DFT results

gas-phase reaction Li(iPr-amd) + H2O → Li(OH) + HiPr-amd, iPr-amd: N,N'-diisopropylacetamidinato | PBE0-D3(BJ) (remark: not checked against measurements; the saddle lies below the separated products; the reactants first form a complex; the barrier from the reactants' complex may be much higher) | one-step barrier height in enthalpy at 298 K with respect to the free reactants -70.1 kJ mol⁻¹ | S(TS) − ΣS(separated reactants) at 298 K and 1 bar, one step -158 J/(mol K)
Ru(acac)3* → Ru(acac)2* + acac* on H-precovered Ru(0001) (5.0 H/nm²), 1.59 nm² cell, acac: acetylacetonate | harmonic transition-state theory on rev-vdW-DF2 (remark: this method missed its lab check on clean surfaces' barriers; the search may have missed a lower arrangement of the layer; any barrier to entering the layer is left out; DFT didn't follow the whole path; may be too fast, as any rise to the separated fragments isn't counted) | log10 of the unblocked reaction probability per gas-surface encounter at 300 °C (no blocking by the layer) 0.0
amorphous HfO2 on amorphous InGaZn4O7, mean line of the regular O atoms inside the amorphous HfO2 in a stack | HSE06 ΔSCF (remark: one small model of the interface; includes this model's interface dipole) | core-level shift (CLS) of O 1s from its mean binding energy at interior sites of the amorphous InGaZn4O7 -0.56 eV
wurtzite AlN with Hf on 6.25% of the cation sites and compensating vacancies on 2.08% of the cation sites, (0001) film at +1% biaxial strain, one quasi-random Al44Hf3N48 cell | r2SCAN (remark: the same calculation in r2SCAN+rVV10 missed its lab check) | square of the thickness-mode electromechanical coupling factor kt 11.5 %
2D SnS (monolayer, SnS prototype), at +2% strain along the zigzag axis with the other axis held, uniform polarization reversal at fixed lattice, s is the path length over all atoms | r²SCAN+rVV10 (remark: not checked against measurements) | relative energy at path length s = 0.15 Å (initial state taken as zero) 26.8 meV per 4-atom cell | relative energy at path length s = 0.31 Å (initial state taken as zero) 72.4 meV per 4-atom cell | relative energy at path length s = 0.49 Å (initial state taken as zero) 93.2 meV per 4-atom cell | relative energy at path length s = 0.62 Å (initial state taken as zero) 85.3 meV per 4-atom cell | relative energy at path length s = 0.79 Å (initial state taken as zero) 74.5 meV per 4-atom cell
ZnGaInO4 (P2/m), O–Ga defect pair (O_i–Ga_Zn), Ga and Zn ordered in rows, charge -1, C1 symmetry, further mode above the host's phonon bands: the only one, largest on an O with 2 Ga and 1 Zn as neighbours | r2SCAN (remark: further local modes may be missing) | ν_harm 848 cm-1
O2_i molecule in a-In-Ga-Zn-O at an In:Ga:Zn atomic ratio of 10:1:1, at a site beside a void where it rests at charge 0 as a triplet O2 molecule, with O bonded to Zn at 2.49 Å, and O bonded to no metal | DD-PBE0 (remark: a learned potential made the glass; not checked against measurements, and a related check on crystals missed; one site in one model; includes a lasting rearrangement of the glass) | (0/-2) thermodynamic transition level below the conduction band edge 0.83 eV | (0/-1) thermodynamic transition level below the conduction band edge 0.48 eV | (-1/-2) thermodynamic transition level below the conduction band edge 1.18 eV
layered hexagonal Al0.83Sc0.17N doped with 4.17 cat% Gd, held flat, stress-free, one quasi-random Al38Sc8Gd2N48 cell | r²SCAN+rVV10 (remark: not checked against measurements) | lattice parameter a 3.388 Å | c-axis lattice constant 4.289 Å
Si0.5Ge0.5(001)/SiO2 heterostructure with the Si0.5Ge0.5 epitaxially strained to Si, O atom (bonded to 2 Si at 1.61 to 1.62 Å with an angle of 136°; 5.4 Å into the amorphous SiO2 from the interface) in a stack | PBEsol ΔSCF on HSE06 geometries (remark: atoms' shifts narrowly missed their lab check; one small model of the interface; the alloy is an ordered stand-in) | core-level shift (CLS) of O 1s from its mean binding energy at interior sites of the amorphous SiO2 -0.04 eV | initial-state O 1s CLS (vs. a-SiO2 interior average) -0.04 eV | core-hole screening contribution to the O 1s shift with respect to the average line in the interior of the amorphous SiO2 0.00 eV
gaseous GeF2I2, name: difluorodiiodogermane | PBE0-D3(BJ)//ωB97X-D3(BJ) (remark: not checked against measurements; probably a little low, as the bonds to iodine come out too short) | electron affinity at the fixed neutral geometry 1.19 eV | anion vertical detachment energy 3.38 eV
amorphous InGaZnO_x (In/Ga/Zn molar ratio 1/3/2), O atom (bonded to 1 Ga and 3 Zn; to 1 Ga and 2 Zn without the defect; 3.96 Å from the defect) at an O vacancy holding two H (charge +2; as one H on metal and a hydroxyl; the missing O was bonded to 1 Ga and 3 Zn; nearest metals Ga at 1.7 Å, Zn at 2.1 Å, Zn at 2.2 Å, Zn at 2.7 Å and Ga at 3.0 Å) | r2SCAN (remark: such values missed their lab check; a learned potential made the glass; includes a lasting rearrangement of the glass; the sign means little, as η is near 1) | ¹⁷O quadrupole coupling constant (C_Q) -2.72 MHz | EFG tensor asymmetry 0.90
monoclinic HfO2, Nb-for-Hf substitution, charge -1, spin 1, about C1 symmetry, nucleus: Nb with 7 O at 2.11 to 2.28 Å, part of the defect and with the most spin | PBEsol on HSE06 geometries (remark: transition-metal guests' couplings missed their lab check; much of the isotropic part may be the PAW potential's error; the PAW potential put a test molecule's isotropic part far off; the orbital term is left out, and may be large) | ⁹³Nb isotropic hyperfine coupling constant -136 MHz